* interstitial O in amorphous In-Ga-Zn oxide (In:Ga:Zn = 1:4:1), at a site where it rests at charge 0 as a peroxide ion, with O bonded to Ga at 1.85 Å, and O bonded to Ga at 1.87 Å, Ga at 2.26 Å: DD-PBE0 (remark: a learned potential made the glass; not checked against measurements, and a related check on crystals missed; a single hole may be bound too weakly; one site in one model; includes a lasting rearrangement of the glass; a lower form of another sort isn't counted) effective correlation energy U -1.16 eV
* aqueous cleavage of the Si-O bond of Si(OH)2-O in the ring Si(OH)2O(Si(OH)2O) (a cluster model of strained SiO2) by water, 3 further explicit waters, in pure water, associative path: ωB97M-V/SMD//B3LYP-D4 (remark: this method missed its lab check; the change with temperature is unreliable) Δ‡G at 80 °C (greatest increase from the reactants or any preceding local minimum) 22.3 kJ/mol, base-10 logarithm of the per-bond Eyring rate (s⁻¹) in neat water at 80 °C 9.6, Δ‡G at 160 °C (greatest increase from the reactants or any preceding local minimum) 36.5 kJ/mol, base-10 logarithm of the per-bond Eyring rate (s⁻¹) in neat water at 160 °C 8.6
* the gas-phase reaction MoHBr4 → MoBr3 + HBr: r²SCAN-D4//PBE0-D3(BJ) (remark: not checked against measurements; the products need a change of spin) enthalpy of activation at 298 K (one step) 128.9 kJ/mol
* ferroelectric orthorhombic hafnia, P in an interstitial position (P_i), in the growth that favours it most, with chemical potentials relative to the elements of 0 eV for P: r²SCAN with HSE06 band edges (remark: a lower state may be missing; an unsure finite-size correction; not checked against measurements) defect formation energy of the +5 charge state for EF at the valence band edge -8.81 eV
* reaction Ir(acac)(CO)2(g) → Ir(s) + CH3C(O)CHCCH2(g) + 1/2 CO2(g) + 3/2 CO(g) + 1/2 H2O(g), acac: acetylacetonate: CCSD(T) with measured sublimation enthalpies ΔH(298 K) of reaction 2.28 eV
* amorphous InGaZnO4, In atom (bonded to 5 O; 3.85 Å from the defect) at interstitial H (charge +1; as a hydroxyl; nearest metals Zn at 2.5 Å, In at 2.6 Å, Ga at 3.0 Å, In at 3.0 Å and In at 3.2 Å): HSE06 on r²SCAN geometries (remark: such values missed their lab check, which had only other elements; a learned potential made the glass; includes a lasting rearrangement of the glass; the sign means little, as η is near 1) nuclear quadrupole interaction constant C_Q(¹¹⁵In) 203 MHz
* wurtzite aluminum nitride, 300 K, relaxation-time approximation: PBEsol (partly with r²SCAN force constants) + Boltzmann transport (3- and 4-phonon and isotope scattering) Λph at 10% cumulative κph 42 nm, Λph at 50% cumulative κph 270 nm, Λph at 90% cumulative κph 3700 nm
* thermal ALD of PtSi on Si-terminated PtSi(011) (axes b < a < c) from PtF6, then SiH4, then H2, doses: 10 Pa for 2 s then 100 Pa for 10 s then 100 Pa for 10 s, with 5 s purges: a mean-field microkinetic model on r²SCAN+rVV10//rev-vdW-DF2 (worse than guessing on published processes) (remark: this model missed its lab check; some by-products' volatility is assumed; saturation is unsure, as dense layers rebuild the surface; a dose's limit may be the assumed depth at some temperatures) highest temperature of the ALD window, scanned from 50 to 400 °C 400 °C
* atomic N adsorbed on bare NiSi(010), in the setting Pnma, whose b is the shortest axis, coverage 0.89 per nm²: r²SCAN+rVV10 (remark: the thin slab distorts; the surface is metastable, as it has a lower form) energy cost of deforming the surface to its adsorbed geometry 0.24 eV, interaction energy (E_int) of the distorted fragments, adsorbate and surface -6.19 eV, nonlocal vdW term of the adsorption energy -0.12 eV, adsorption-induced change in zero-point energy 0.10 eV, highest harmonic wavenumber of the adsorbate 862 cm^-1
* BaPb3 (R-3m, no. 166), r2SCAN structure: r²SCAN + Boltzmann transport with a constant relaxation time (remark: this method missed its lab check on Hall coefficients for a constant mean free path; so anisotropic that a polycrystal's value can lie far from the mean) low-field ordinary Hall constant at 295 K for a field applied along the a direction (positive if hole-like) 2.56 ×10⁻¹⁰ m³/C, ordinary Hall coefficient R0 in the low-field limit (T = 295 K, H ∥ c, negative for electrons) 1.46 ×10⁻¹⁰ m³/C, 295 K ordinary Hall coeff. (low field, avg. over directions, − for electrons, + for holes) 2.19 ×10⁻¹⁰ m³/C
* isolated neutral F–Re atom pair, lowest electronic state found, spin-unrestricted: scalar-relativistic r²SCAN S² expectation value at an internuclear distance of 0.2 Å 2.03, S² expectation value at an internuclear distance of 0.25 Å 2.03, S² expectation value at an internuclear distance of 0.3 Å 2.05, S² expectation value at an internuclear distance of 0.35 Å 2.01, S² expectation value at an internuclear distance of 0.4 Å 2.01, S² expectation value at an internuclear distance of 0.45 Å 2.01
* Al6/Co(0001), lowest form found, unreacted with the surface: RPBE (remark: the same calculation in r2SCAN+rVV10 missed its lab check; a larger cell may hold a lower, longer shape) cluster binding energy per atom vs. separated adatoms on the surface (positive = bound) 0.43 eV, reaction energy for cluster(N) → cluster(N−1) + isolated adatom, all adsorbed 0.71 eV, excess energy per atom relative to the bulk metal -0.40 eV, cohesive energy per atom of the adsorbed cluster, including its bonding to the surface, vs. free atoms (positive = bound) 3.56 eV, energy to split into supported clusters of 4 and 2 atoms 1.02 eV, energy to split into supported clusters of 3 and 3 atoms 0.71 eV
* clean (100) surface of germanium with p(2×2) ordering of buckled dimers, Si atom (in H2ISi; bonded to 2 H and I, and to Ge of the surface) of reacted SiH2I2 (split into H2ISi (on Ge) and I (on Ge)), coverage 0.78 per nm²: r²SCAN on r²SCAN+rVV10 geometries (remark: other products may be lower) Si Bader charge (ground state) 1.78 e
* amorphous oxide of Ga and Zn in the atomic ratio 1:2, O atom (bonded to 2 Ga and 1 Zn; 3.09 Å from the defect) at an O vacancy (charge 0; the missing O was bonded to 1 Ga and 2 Zn; nearest metals Zn at 1.4 Å, Ga at 1.5 Å, Zn at 2.2 Å, Ga at 3.2 Å and Ga at 3.5 Å): HSE06 on r²SCAN geometries (remark: such values missed their lab check; a learned potential made the glass) electric quadrupole coupling constant C_Q of the O-17 nucleus 4.21 MHz
* dangling bond on an As atom bonded to two Ga and one Al, close to the interface of As-terminated GaAs(001) with Al2O3, 1.0 Å into the GaAs from interface 2, the lower As-terminated (001) face of GaAs against Al2O3, total charge 0, reaction: As• + H2 → As-H + H: r²SCAN + transition-state theory with a kT/h prefactor (remark: one path at one site in one model; the released atom ends up bonded, not free; not checked against measurements) log10(kf/s⁻¹) with zero-point energy correction at 125 °C 7.6, log10(kf/s⁻¹) with zero-point energy correction at 400 °C 10.0
* bond cleavage in gaseous RhBr3⁻ yielding RhBr2⁻ and a neutral Br atom: ωB97M-V//ωB97X-D3(BJ) (remark: not checked against measurements; a ground state's spin is unsure) reaction energy for dissociation at 0 K 2.22 eV